LAK on r²SCAN geometries run on amorphous mixed oxide of indium, gallium and zinc in the atomic proportions 3:2:1, O atom (bonded to 1 In and 2 Ga; 3.80 Å from the defect) at interstitial H (charge +1; as a hydroxyl; nearest metals Ga at 2.4 Å, In at 2.6 Å, In at 2.9 Å, In at 2.9 Å and In at 3.1 Å) (remark: such values missed their lab check; a learned potential made the glass; includes a lasting rearrangement of the glass; the sign means little, as η is near 1) finished: ¹⁷O quadrupole coupling C_Q (eQV_zz/h) = 5.41 MHz
CCSD(T)//ωB97X-D3(BJ) run on gas-phase dissociative electron attachment e⁻ + Hf(OMe)2 → Hf(OMe) + OCH3⁻ (remark: not checked against measurements) finished: thermochemical threshold Eth(0 K) = 3.72 eV
ωB97M-V//ωB97X-D3(BJ) run on the gas-phase dissociation NSi2H6⁻ → SiH3N + SiH3⁻, parent molecule: disilylaminyl radical (remark: not checked against measurements) finished: ΔE_diss(0 K) = 5.60 eV
r²SCAN+rVV10 run on vitreous Si2N2O, reaction Si-O + HBr → Si-Br + H-O of one molecule with one Si-O bond, one bond chosen as representative, 1.63 Å long, coordination 2 O + 2 N at the attacked Si and 2 Si at the leaving O, angle at that O 135° (remark: a learned potential made the glass; the highest of 2 saddles) finished: zero-point energy (ZPE) contribution to the transition state energy, referenced to the isolated molecule and the empty glass = 0.01 eV
HSE06 (relaxed in HSE06) run on an interstitial H2 molecule in amorphous In-Ga oxide (In:Ga = 3:1), mean over sites beside voids, Fermi level at the conduction band minimum, against H2 gas (remark: a learned potential made the glass; not checked against measurements) finished: E_form (molecular H2, charge 0) = 0.34 eV
scalar-relativistic r²SCAN run on an isolated pair of neutral He and Kr atoms, lowest electronic state found, positive if the Kr end is positive finished: dipole moment at a separation of 0.07 Å = 1.02 D, dipole moment at a separation of 0.1 Å = 0.49 D, dipole moment at a separation of 0.125 Å = 1.67 D, dipole moment at a separation of 0.15 Å = 2.90 D, dipole moment at a separation of 0.2 Å = 3.24 D, dipole moment at a separation of 0.25 Å = 3.15 D
harmonic transition-state theory on r²SCAN+rVV10//rev-vdW-DF2 run on Hacac* → acac* + H* on the Ir(111) surface, Hacac: acetylacetone (enol), acac: acetylacetonate (remark: the same calculation in rev-vdW-DF2 missed its lab check on barriers) finished: log10 of the rate constant of the forward reaction in s⁻¹ at 200 °C = 8.4, log10 of the rate constant of the forward reaction in s⁻¹ at 300 °C = 9.2, log10 of the rate constant of the forward reaction in s⁻¹ at 400 °C = 9.8, common logarithm of the rate constant of the back reaction in s⁻¹ per site, at 300 °C and unit coverages = 7.0, log10 of the reactive sticking coefficient at 300 °C = 0.0
r²SCAN run on amorphous-phase Ga2O3, Ga atom (bonded to 4 O; 3.86 Å from the defect) at interstitial H (charge -1; as H on metal; nearest metals Ga at 1.5 Å, Ga at 2.3 Å, Ga at 3.0 Å, Ga at 3.4 Å and Ga at 3.5 Å) (remark: not checked against measurements; a learned potential made the glass; usually not the lowest form at this charge; includes a lasting rearrangement of the glass; without the cell's charged background, about 0.2 eV higher per unit of positive charge; with the core hole its sign may differ) finished: ΔEB(Ga 1s, initial state) with respect to the pristine-film Ga average = 0.14 eV, initial-state contribution to the Ga 1s binding energy shift, referenced to the same atom with no defect present = 0.04 eV